Computed values

The (001) facet of Te (tellurium) (space group Pm-3m) (film thickness 16.2 Å) was studied in HSE06, where its calculated band gap equals 0.00 eV. In the lab, bulk Te (helical chains) shows a band gap of 0.33 eV.

A sheet of Mg2VBr6 (space group C2/m) (1 layer) was studied in HSE06+D3(BJ), where its calculated band gap equals 4.26 eV.

Within WC, a thin (0001)-oriented layer of MgAg3 (≈7 Å thick, Ag → Zn substitution at the outermost Ag sites) is found to have a calculated band gap of 0.00 eV.

LiAgAlGaS4 (space group I-4) was studied in DD-r2SCANH, where its calculated band gap equals 4.21 eV.